Simulation summary

At the DD-r²SCAN level, the Ti-H pair (Ti(Hf)–H(i)) in tetragonal HfSiO4 in I41/amd, tetragonal (lowest-energy structure taken separately for each charge) (remark: the pair may not be bound; the supercell may bias an open shell's anisotropy; not checked against measurements) shows a lowest principal elastic dipole moment at charge -2 and E_F = E_v (positive sign: defect expands the lattice) of -3.1 eV, a middle eigenvalue of the elastic dipole tensor, charge state -2, E_F at the valence band maximum (positive for lattice expansion) of 4.1 eV and a P_1 in the -2 charge state for E_F = E_v (elastic dipole principal values ordered P_1 ≥ P_2 ≥ P_3, positive for dilatation of the crystal) of 14.2 eV.

At the transition-state theory on r²SCAN+rVV10 level, the reaction CH3Cl(g) → CH3* + Cl* (dissociative adsorption) at the two atoms of one dimer (bare Si and bare Si) on 3C-SiC(001) (2×1), H-covered apart from the site (cell cross-section 1.52 nm² parallel to the surface) (remark: this method missed its lab check on barriers) shows a log10 of the rate in s⁻¹ per unoccupied site for gas-phase reactant at 1 Torr crossing the barrier at 1100 °C of 4.2, a log10 of the rate in s⁻¹ per unoccupied site for gas-phase reactant at 1 Torr crossing the barrier at 1350 °C of 4.2, a log10 of the rate in s⁻¹ per unoccupied site for gas-phase reactant at 1 Torr crossing the barrier at 1600 °C of 4.2, a log10 k (s⁻¹) for barrier crossing from the adsorbed state, 1100 °C of 12.2, a log10 k (s⁻¹) for barrier crossing from the adsorbed state, 1350 °C of 12.4 and a log10 k (s⁻¹) for barrier crossing from the adsorbed state, 1600 °C of 12.6.

At the RPBE on rescaled r²SCAN geometries level, an excess oxygen atom in a-TiB2 (1 cell, minimum-energy site, neighbor distances d(Ti) = 1.92, 1.96, 1.99, 2.12 Å, excl. ZPE) (remark: not checked against measurements; a learned potential made the glass) shows an energy of solution per solute atom at the most favorable site with respect to gas-phase triplet O2 of -3.18 eV.

At the rev-vdW-DF2 level, the decomposition of adsorbed cyclo[CH(O)CHCH2CH2CHCH] to adsorbed 1,3-cyclohexadiene and adsorbed O on Ir(100) (chd: 1,3-cyclohexadiene) (remark: not checked against measurements) shows a reaction energy relative to isolated adsorbed species, without coadsorbate interactions of -0.45 eV.

According to GGA-PBEsol, the band of the O-H stretch of hydrogen-bonded OH bonded to In and Zn (one mode per cell) at the reacting site before the step O-H* + O-SiH2(NHtBu)* → (O)2SiH2* + tBuNH2 (earlier: SiH2(NHtBu)2 binds at O-H and loses NHtBu as tBuNH2) on a-InGaZnO4 surface at a coverage of 6.9 OH/nm² (cell covering 1.2 square nanometres) (remark: such values missed their lab check in r2SCAN+rVV10; one small patch, and a learned potential made the glass) has a wave number (harmonic) of 3433 cm-1.

According to r²SCAN, an O dangling bond (backed by one Si) with added H near the interface of SiO2 on 3C-SiC(001) (3.6 Å into the amorphous SiO2 from interface 1) (remark: one site in one model; this method missed its lab check) has a d(O-H), q = 0 of 0.960 Å, a harmonic O-H stretch frequency at charge 0 of 3847 cm-1, an anharmonic O-H stretch wavenumber, charge state 0 of 3682 cm-1, a harmonic O-D stretch wavenumber at charge state 0 of 2801 cm-1 and an anharmonic fundamental O–²H stretch wavenumber, charge state 0 of 2712 cm-1.

At the ωB97M-V/SMD//B3LYP-D4 level, the reaction SiF3(NHSiF3) + H3PO4 → SiF3(NH2) + SiF3(OP(O)(OH)2) in water (non-ionized species at 1 mol·L⁻¹ in pure water, solvent not modeled explicitly) (remark: checked against only a few measurements) shows a Gibbs free energy of reaction at 25 °C of -27.8 kJ mol⁻¹ and an electronic energy change of the reaction of -24.1 kJ mol⁻¹.

According to RPBE//r²SCAN+rVV10, O/Cl:Ge(100)-(2×1) (one Cl on every dimer atom, 6.3 O nm⁻²) (simulation cell with a 1.28 nm² cross-section parallel to the surface) (remark: a rebuilt layer, which a real surface needn't reach; r2SCAN+rVV10 missed its lab check on level shifts) has a shift of the vacuum level from the unmodified surface, relative to the potential deep in the slab of -0.03 eV.

According to r²SCAN on HSE06 geometries, the C-Zr pair (C(O)–Zr(Hf)) in orthorhombic hafnium oxide (HfO2) in Pca21, orthorhombic (charge +1, spin 1/2, on the O site with 4 Hf at a mean 2.18 Å, about C1 symmetry, nucleus: Hf with 6 O at 2.05 to 2.24 Å and 1 C at 2.36 Å, 2.36 Å from the atom with the most spin) (remark: the electron may be partly the host's own; the isotropic part lacks core polarization) has an A_iso(¹⁷⁷Hf) of 72.9 MHz and a dipolar ¹⁷⁷Hf hyperfine coupling constant T (A∥ = a_iso + 2T) of 7.34 MHz.

According to r²SCAN+rVV10, the band of the antisymmetric deformation of CH3 bonded to Si (mixed with the antisymmetric deformation of CH3 bonded to N; 4 modes per cell) at the reacting site before the step O-H* + O-SiMe2(NMe2)* → (O)2SiMe2* + HNMe2 (earlier: SiMe2(NMe2)2 binds at O-H and loses NMe2 as HNMe2) on hydroxylated (0001) surface of α-Al2O3 at a bridging OH coverage of 15.3 nm⁻² (cell covering 1.4 square nanometres) (remark: such values missed their lab check in r2SCAN+rVV10) has an intensity-weighted band centre (harmonic) of 1470 cm-1 and a harmonic wavenumber after deuteration (H → D) of 1060 cm-1.

At the ωB97M-V/SMD//B3LYP-D4 with no outer waters level, the aqueous conversion of [Sn(C3H2O4)2(H2O)2] (octahedral, singlet, ligand bound by 4 carboxyl O) to [Sn(C3H2O4)(C3H3O4)(OH)(H2O)2] (octahedral, singlet, ligand bound by 3 carboxyl O, protonated at carboxyl O) (balanced by liquid water; ligand, in any protonation state: malonate) (remark: not checked against measurements) shows a ΔG° at 25 °C of 9.6 kJ mol⁻¹.

According to r²SCAN, an extra Co atom in amorphous SiOₓ with x = 1.75 (charge state -1, ground-state site in each structural model, averaged over models) (remark: this method missed its lab check; the glass is a bond-switching model) has a shortest interatomic distance from Co of 1.81 Å.

At the r²SCAN+rVV10 level, a neutral N atom on Si's site in clean Si(001)-2×1, strained by −3.0% in its plane (2.22 nm² cell) (remark: this method missed its lab check; includes a rearrangement of the surface) shows an energy change on moving the atom from the ninth layer to the top layer of -2.20 eV, an E(layer 3, between dimer rows) − E(layer 9) of 0.07 eV, a layer-9-to-layer-3 segregation energy, beneath-dimer-row position, negative values favour segregation of -1.33 eV, an E_seg, 9th → 4th layer, between dimer rows (negative if favorable) of -0.01 eV, an E_seg, 9th → 4th layer, under a dimer row (negative if favorable) of -1.41 eV and a segregation energy from the ninth to the sixth atomic layer, negative if favourable of -0.03 eV.

According to r²SCAN, an unsupported (11-20) film with a thickness of 1 nm, made of trigonal Ni2Al3 intermetallic in P-3m1, trigonal (5-atomic-layer-thick film) (remark: not checked against measurements) has a formation energy per atom relative to the parent bulk crystal at 0 K of 0.315 eV/atom and an excess energy normalized by the nominal surface area at 0 K of 1.87 J m-2.

According to HSE, interstitial Au in In4AsP3 in P-43m (an ordered alloy) has a r_min(Au–P), charge state q = +1 of 2.47 Å.

According to DD-PBE0 on HSE06 geometries, the Sc-N pair (Sc(Al)–N(i)) in w-AlN (charge 0, spin 1/2, about Cs symmetry, nucleus: Al with 4 N at 1.87 to 1.90 Å, 4.57 Å from the atom with the most spin, mean of 2 alike) (remark: rough, as it's sensitive to the k-mesh; the isotropic part lacks core polarization) has an isotropic component of the aluminum-27 hyperfine interaction of 4.51 MHz and an axial part b of the aluminum-27 hyperfine interaction (A∥ = A_iso + 2b) of 0.35 MHz.

According to GGA-PBEsol, fcc Cu Σ3(111)[1-10] symmetrical tilt grain boundary with Ca solute (1 solute atom per 0.66 nm²) (remark: only its sign in r2SCAN was checked against measurements) has an effect of solute on work of separation, per solute atom, Rice-Wang (positive = cohesion-enhancing, negative = embrittling), ground-state solute site on either fracture surface of -2.43 eV.

According to HSE, (V_N + Cl) near the interface of Al0.25Ga0.75N(0001) with overlying Al2O3 (1.5 Å deep in Al0.25Ga0.75N, interface 1, Ga-face (0001) Al0.25Ga0.75N/Al2O3) (remark: one site in one model; the defect moves or rebonds away from this site; not checked against measurements) has a binding energy E_b referenced to an isolated Cl atom, positive for a bound state, with the defect charge unchanged at +2 of 2.21 eV, a binding energy E_b referenced to an isolated Cl atom, positive for a bound state, with the defect charge unchanged at +1 of 0.29 eV, a binding energy relative to an isolated Cl atom with the Fermi level at midgap of Al0.25Ga0.75N (positive = bound) of 1.92 eV and a Cl removal energy referenced to the free atom at E_F = E_v + E_g of Al0.25Ga0.75N (positive if bound) of 0.70 eV.

According to ωB97M-V/C-PCM//B3LYP-D4, Si-O bond breaking by H2O in the water-solvated Si(OSiH3)F2-OSiH3 cluster model of SiO2 (associative path, 1 extra explicit water, pure water) (remark: this method missed its lab check; the change with temperature is unreliable) has a log₁₀(k_TST/s⁻¹) per bond (pure H₂O, 80 °C) of -0.2 and a log₁₀(k_TST/s⁻¹) per bond (pure H₂O, 160 °C) of 0.6.

At the r²SCAN level, a Zn atom (bonded to 4 O; 3.96 Å from the defect) at an O vacancy holding one H (charge -1; as H on metal; the missing O was bonded to 2 Ga and 1 Zn; nearest metals Ga at 1.8 Å, Ga at 1.9 Å, Ga at 3.1 Å, Ga at 3.1 Å and Zn at 3.3 Å) in amorphous Ga-Zn oxide (Ga:Zn = 2:1) (remark: not checked against measurements; a learned potential made the glass; metals trap two of the electrons; without the cell's charged background, about 0.2 eV higher per unit of positive charge; with the core hole its sign may differ) shows a Zn 1s binding energy shift without final-state effects, relative to the Zn average in the defect-free film of -0.05 eV and an initial-state Zn 1s core-level binding energy shift relative to the same atom in the defect-free structure of 0.06 eV.

At the harmonic transition-state theory on optB88-vdW//rev-vdW-DF2 level, the reaction Ru(cod)(CO)3* + O* → Ru(cyclo[CCH2CH2CHCHCH2CH2CH])(CO)3* + OH* on Ru(0001) (cod: 1,5-cyclooctadiene) (remark: the same calculation in rev-vdW-DF2 missed its lab check on barriers; a ligand is bound by another atom than usual; an adsorbate's ring lies on the surface, and has nearly left its metal; only an estimate, as no saddle converged) shows a log10 of the reverse rate coefficient in s⁻¹ per surface site at 300 °C, for unit coverages of the reacting species of -0.6.

According to LAK with a full core hole on r²SCAN geometries, an O atom (neighbours Ga at 1.82 Å (which has 4 O), Zn at 1.91 Å (4 O), Zn at 1.97 Å (4 O)) in a-Ga-Zn-O (cation ratio Ga:Zn = 1:2) (non-defective cell, melt-quench realization 6, spectrum broadened by 1 eV, photon energies calibrated using the experimental ZnO peak) (remark: not checked against measurements; a learned potential made the glass) has a cross section at the 1st of 2 maxima in the O K-edge NEXAFS spectrum of 1.10 Mb and an oxygen K-edge photoabsorption cross section at peak 2 of 2 of 0.44 Mb.

According to HSE06 on r²SCAN geometries, the F-43m GaP host with thallium incorporated at 3.12% of the gallium lattice positions (7.7×10²⁰ cm⁻³) (neutral dopants in a periodic supercell, undoped r2SCAN lattice parameters, without SOC) (remark: not checked against measurements) has a host-band free-carrier count per dopant of 0.00, a calculated undoped host band gap of 2.262 eV and a calculated occupied–unoccupied gap of the doped cell on the sampled k-grid of 2.227 eV.

At the DD-r²SCAN level, Co on La's site in hexagonal La2O3 in P-3m1 (net spin 3 μB at charge -1 and 2 μB at charge -2, in a metastable form at charge -2) (remark: it has rearranged away from the named sites; one vibration describes it poorly; from an extrapolated curve; such values missed their lab check) shows a S (q = -2, from the q = -1 geometry) of 71.